First-principles data

formula & symmetry & system & theory & lowest zone-center optical phonon frequency (negative if imaginary) [cm-1] \\
\hline
C$_{10}$H$_{6}$Cl$_{2}$N$_{2}$S$_{2}$ & P$\bar{1}$ & at a pressure of 2 GPa & r2SCAN+D3(BJ) & 67.45 \\